an isolated pair of neutral N and La atoms, lowest electronic state found, spin-unrestricted; scalar-relativistic r2SCAN; S² expectation value at an internuclear distance of 0.2 Å 2.00; S² expectation value at an internuclear distance of 0.25 Å 2.00; S² expectation value at an internuclear distance of 0.3 Å 2.00; S² expectation value at an internuclear distance of 0.35 Å 2.00; S² expectation value at an internuclear distance of 0.4 Å 2.01; S² expectation value at an internuclear distance of 0.45 Å 1.02
an isolated pair of neutral Hf and Re atoms, lowest electronic state found, spin-unrestricted; scalar-relativistic r2SCAN; S² expectation value at an internuclear distance of 1.6 Å 0.75; S² expectation value at an internuclear distance of 1.8 Å 0.89; S² expectation value at an internuclear distance of 2 Å 1.00
isolated Zn⁰–Te⁰ atom pair, lowest-energy state found, separate α and β spatial orbitals; scalar-relativistic r2SCAN; S² expectation value at an internuclear distance of 0.7 Å 2.00; S² expectation value at an internuclear distance of 0.8 Å 0.00; S² expectation value at an internuclear distance of 0.9 Å 0.00; S² expectation value at an internuclear distance of 1 Å 0.00; S² expectation value at an internuclear distance of 1.1 Å 0.00; S² expectation value at an internuclear distance of 1.2 Å 0.00
isolated P⁰–La⁰ atom pair, lowest-energy state found, separate α and β spatial orbitals; scalar-relativistic r2SCAN; S² expectation value at an internuclear distance of 1.2 Å 2.01; S² expectation value at an internuclear distance of 1.3 Å 2.00; S² expectation value at an internuclear distance of 1.4 Å 2.00; S² expectation value at an internuclear distance of 1.5 Å 0.74; S² expectation value at an internuclear distance of 1.6 Å 0.52; S² expectation value at an internuclear distance of 1.8 Å 0.04
isolated Se⁰–Sr⁰ atom pair, lowest-energy state found, separate α and β spatial orbitals; scalar-relativistic r2SCAN; S² expectation value at an internuclear distance of 2.2 Å 0.00; S² expectation value at an internuclear distance of 2.4 Å 0.00
isolated Rh⁰–I⁰ atom pair, lowest-energy state found, separate α and β spatial orbitals; scalar-relativistic r2SCAN; S² expectation value at an internuclear distance of 0.35 Å 2.01; S² expectation value at an internuclear distance of 0.4 Å 2.01; S² expectation value at an internuclear distance of 0.45 Å 2.01; S² expectation value at an internuclear distance of 0.5 Å 1.00; S² expectation value at an internuclear distance of 0.6 Å 0.00; S² expectation value at an internuclear distance of 0.7 Å 0.00
an isolated pair of neutral Sn and Hg atoms, lowest electronic state found, spin-unrestricted; scalar-relativistic r2SCAN; S² expectation value at an internuclear distance of 0.4 Å 2.01; S² expectation value at an internuclear distance of 0.45 Å 0.00; S² expectation value at an internuclear distance of 0.5 Å 0.00; S² expectation value at an internuclear distance of 0.6 Å 2.01; S² expectation value at an internuclear distance of 0.7 Å 0.00; S² expectation value at an internuclear distance of 0.8 Å 0.00
isolated Mn⁰–Ag⁰ atom pair, lowest-energy state found, separate α and β spatial orbitals; scalar-relativistic r2SCAN; S² expectation value at an internuclear distance of 0.25 Å 2.05; S² expectation value at an internuclear distance of 0.3 Å 2.00; S² expectation value at an internuclear distance of 0.35 Å 2.01; S² expectation value at an internuclear distance of 0.4 Å 2.01; S² expectation value at an internuclear distance of 0.45 Å 2.01; S² expectation value at an internuclear distance of 0.5 Å 2.01
an isolated pair of neutral Pt and Au atoms, lowest electronic state found, spin-unrestricted; scalar-relativistic r2SCAN; S² expectation value at an internuclear distance of 1.6 Å 0.77; S² expectation value at an internuclear distance of 1.8 Å 0.77; S² expectation value at an internuclear distance of 2 Å 0.77; S² expectation value at an internuclear distance of 2.2 Å 0.75; S² expectation value at an internuclear distance of 2.4 Å 0.76
isolated Ru⁰–Sn⁰ atom pair, lowest-energy state found, separate α and β spatial orbitals; scalar-relativistic r2SCAN; S² expectation value at an internuclear distance of 0.35 Å 2.07; S² expectation value at an internuclear distance of 0.4 Å 2.29; S² expectation value at an internuclear distance of 0.45 Å 6.04; S² expectation value at an internuclear distance of 0.5 Å 12.02; S² expectation value at an internuclear distance of 0.6 Å 2.01; S² expectation value at an internuclear distance of 0.7 Å 0.00
isolated Be⁰–Co⁰ atom pair, lowest-energy state found, separate α and β spatial orbitals; scalar-relativistic r2SCAN; S² expectation value at an internuclear distance of 0.8 Å 0.75; S² expectation value at an internuclear distance of 0.9 Å 0.76; S² expectation value at an internuclear distance of 1 Å 0.76; S² expectation value at an internuclear distance of 1.1 Å 0.77; S² expectation value at an internuclear distance of 1.2 Å 0.78; S² expectation value at an internuclear distance of 1.3 Å 0.81
an isolated pair of neutral Al and In atoms, lowest electronic state found, spin-unrestricted; scalar-relativistic r2SCAN; S² expectation value at an internuclear distance of 0.5 Å 0.00; S² expectation value at an internuclear distance of 0.6 Å 0.00; S² expectation value at an internuclear distance of 0.7 Å 0.00; S² expectation value at an internuclear distance of 0.8 Å 2.01; S² expectation value at an internuclear distance of 0.9 Å 2.01; S² expectation value at an internuclear distance of 1 Å 2.01
an isolated pair of neutral B and Se atoms, lowest electronic state found, spin-unrestricted; scalar-relativistic r2SCAN; S² expectation value at an internuclear distance of 0.8 Å 0.76; S² expectation value at an internuclear distance of 0.9 Å 0.75; S² expectation value at an internuclear distance of 1 Å 0.75; S² expectation value at an internuclear distance of 1.1 Å 0.76; S² expectation value at an internuclear distance of 1.2 Å 0.76; S² expectation value at an internuclear distance of 1.3 Å 0.76
isolated He⁰–Nb⁰ atom pair, lowest-energy state found, separate α and β spatial orbitals; scalar-relativistic r2SCAN; S² expectation value at an internuclear distance of 0.3 Å 8.75; S² expectation value at an internuclear distance of 0.35 Å 8.75; S² expectation value at an internuclear distance of 0.4 Å 8.75; S² expectation value at an internuclear distance of 0.45 Å 8.75; S² expectation value at an internuclear distance of 0.5 Å 8.75; S² expectation value at an internuclear distance of 0.6 Å 8.75
isolated Co⁰–Hg⁰ atom pair, lowest-energy state found, separate α and β spatial orbitals; scalar-relativistic r2SCAN; S² expectation value at an internuclear distance of 1.4 Å 0.82; S² expectation value at an internuclear distance of 1.5 Å 1.15; S² expectation value at an internuclear distance of 1.6 Å 1.34; S² expectation value at an internuclear distance of 1.8 Å 3.78; S² expectation value at an internuclear distance of 2 Å 3.78; S² expectation value at an internuclear distance of 2.2 Å 3.78
isolated Na⁰–Rh⁰ atom pair, lowest-energy state found, separate α and β spatial orbitals; scalar-relativistic r2SCAN; S² expectation value at an internuclear distance of 0.2 Å 2.00; S² expectation value at an internuclear distance of 0.25 Å 2.00; S² expectation value at an internuclear distance of 0.3 Å 0.00; S² expectation value at an internuclear distance of 0.35 Å 0.00; S² expectation value at an internuclear distance of 0.4 Å 0.00; S² expectation value at an internuclear distance of 0.45 Å 0.00
isolated Li⁰–Hf⁰ atom pair, lowest-energy state found, separate α and β spatial orbitals; scalar-relativistic r2SCAN; S² expectation value at an internuclear distance of 0.125 Å 8.76; S² expectation value at an internuclear distance of 0.15 Å 8.76; S² expectation value at an internuclear distance of 0.2 Å 8.76; S² expectation value at an internuclear distance of 0.25 Å 8.76; S² expectation value at an internuclear distance of 0.3 Å 8.76; S² expectation value at an internuclear distance of 0.35 Å 3.77
isolated B⁰–Hf⁰ atom pair, lowest-energy state found, separate α and β spatial orbitals; scalar-relativistic r2SCAN; S² expectation value at an internuclear distance of 0.15 Å 3.75; S² expectation value at an internuclear distance of 0.2 Å 3.75; S² expectation value at an internuclear distance of 0.25 Å 3.75; S² expectation value at an internuclear distance of 0.3 Å 0.75; S² expectation value at an internuclear distance of 0.35 Å 0.75; S² expectation value at an internuclear distance of 0.4 Å 0.75
isolated V⁰–Ge⁰ atom pair, lowest-energy state found, separate α and β spatial orbitals; scalar-relativistic r2SCAN; S² expectation value at an internuclear distance of 0.25 Å 0.75; S² expectation value at an internuclear distance of 0.3 Å 0.76; S² expectation value at an internuclear distance of 0.35 Å 0.76; S² expectation value at an internuclear distance of 0.4 Å 0.75; S² expectation value at an internuclear distance of 0.45 Å 0.75; S² expectation value at an internuclear distance of 0.5 Å 0.76
isolated H⁰–Sr⁰ atom pair, lowest-energy state found, separate α and β spatial orbitals; scalar-relativistic r2SCAN; S² expectation value at an internuclear distance of 0.05 Å 1.25; S² expectation value at an internuclear distance of 0.07 Å 1.28; S² expectation value at an internuclear distance of 0.1 Å 0.75; S² expectation value at an internuclear distance of 0.125 Å 0.75; S² expectation value at an internuclear distance of 0.15 Å 0.75; S² expectation value at an internuclear distance of 0.2 Å 0.76
isolated Mn⁰–In⁰ atom pair, lowest-energy state found, separate α and β spatial orbitals; scalar-relativistic r2SCAN; S² expectation value at an internuclear distance of 0.7 Å 0.00; S² expectation value at an internuclear distance of 0.8 Å 0.00; S² expectation value at an internuclear distance of 0.9 Å 0.26; S² expectation value at an internuclear distance of 1 Å 6.02; S² expectation value at an internuclear distance of 1.1 Å 6.02; S² expectation value at an internuclear distance of 1.2 Å 3.19
isolated Br⁰–Hg⁰ atom pair, lowest-energy state found, separate α and β spatial orbitals; scalar-relativistic r2SCAN; S² expectation value at an internuclear distance of 2.4 Å 0.76
isolated neutral Rh–Rh diatomic system, lowest-energy state found, separate α and β spatial orbitals; scalar-relativistic r2SCAN; S² expectation value at an internuclear distance of 0.8 Å 2.03; S² expectation value at an internuclear distance of 0.9 Å 2.03; S² expectation value at an internuclear distance of 1 Å 2.02; S² expectation value at an internuclear distance of 1.1 Å 2.01; S² expectation value at an internuclear distance of 1.2 Å 2.01; S² expectation value at an internuclear distance of 1.3 Å 2.01
isolated Tc⁰–Cs⁰ atom pair, lowest-energy state found, separate α and β spatial orbitals; scalar-relativistic r2SCAN; S² expectation value at an internuclear distance of 0.35 Å 2.01; S² expectation value at an internuclear distance of 0.4 Å 2.01; S² expectation value at an internuclear distance of 0.45 Å 2.01; S² expectation value at an internuclear distance of 0.5 Å 1.00; S² expectation value at an internuclear distance of 0.6 Å 2.00; S² expectation value at an internuclear distance of 0.7 Å 6.06
isolated I⁰–Cs⁰ atom pair, lowest-energy state found, separate α and β spatial orbitals; scalar-relativistic r2SCAN; S² expectation value at an internuclear distance of 0.35 Å 2.00; S² expectation value at an internuclear distance of 0.4 Å 2.01; S² expectation value at an internuclear distance of 0.45 Å 2.00; S² expectation value at an internuclear distance of 0.5 Å 2.01; S² expectation value at an internuclear distance of 0.6 Å 3.01; S² expectation value at an internuclear distance of 0.7 Å 0.00
isolated Rb⁰–Tl⁰ atom pair, lowest-energy state found, separate α and β spatial orbitals; scalar-relativistic r2SCAN; S² expectation value at an internuclear distance of 2.4 Å 2.01; S² expectation value at an internuclear distance of 2.6 Å 2.01; S² expectation value at an internuclear distance of 2.8 Å 2.01; S² expectation value at an internuclear distance of 3 Å 2.01
isolated S⁰–Pd⁰ atom pair, lowest-energy state found, separate α and β spatial orbitals; scalar-relativistic r2SCAN; S² expectation value at an internuclear distance of 0.25 Å 2.02; S² expectation value at an internuclear distance of 0.3 Å 2.77; S² expectation value at an internuclear distance of 0.35 Å 0.00; S² expectation value at an internuclear distance of 0.4 Å 0.00; S² expectation value at an internuclear distance of 0.45 Å 0.00; S² expectation value at an internuclear distance of 0.5 Å 0.00
isolated In⁰–Pb⁰ atom pair, lowest-energy state found, separate α and β spatial orbitals; scalar-relativistic r2SCAN; S² expectation value at an internuclear distance of 2.6 Å 3.76
isolated Li⁰–Zr⁰ atom pair, lowest-energy state found, separate α and β spatial orbitals; scalar-relativistic r2SCAN; S² expectation value at an internuclear distance of 0.8 Å 0.80; S² expectation value at an internuclear distance of 0.9 Å 0.82; S² expectation value at an internuclear distance of 1 Å 0.86; S² expectation value at an internuclear distance of 1.1 Å 0.94; S² expectation value at an internuclear distance of 1.2 Å 1.03; S² expectation value at an internuclear distance of 1.3 Å 1.11
isolated Ag⁰–Ir⁰ atom pair, lowest-energy state found, separate α and β spatial orbitals; scalar-relativistic r2SCAN; S² expectation value at an internuclear distance of 1.5 Å 2.02; S² expectation value at an internuclear distance of 1.6 Å 2.03; S² expectation value at an internuclear distance of 1.8 Å 2.03; S² expectation value at an internuclear distance of 2 Å 2.01; S² expectation value at an internuclear distance of 2.2 Å 2.02; S² expectation value at an internuclear distance of 2.4 Å 2.03
isolated Mg⁰–Pd⁰ atom pair, lowest-energy state found, separate α and β spatial orbitals; scalar-relativistic r2SCAN; S² expectation value at an internuclear distance of 0.2 Å 2.03; S² expectation value at an internuclear distance of 0.25 Å 2.02; S² expectation value at an internuclear distance of 0.3 Å 2.02; S² expectation value at an internuclear distance of 0.35 Å 2.02; S² expectation value at an internuclear distance of 0.4 Å 2.01; S² expectation value at an internuclear distance of 0.45 Å 2.01
isolated Rh⁰–Te⁰ atom pair, lowest-energy state found, separate α and β spatial orbitals; scalar-relativistic r2SCAN; S² expectation value at an internuclear distance of 0.8 Å 0.76; S² expectation value at an internuclear distance of 0.9 Å 0.76; S² expectation value at an internuclear distance of 1 Å 0.76; S² expectation value at an internuclear distance of 1.1 Å 0.76; S² expectation value at an internuclear distance of 1.2 Å 0.76; S² expectation value at an internuclear distance of 1.3 Å 3.76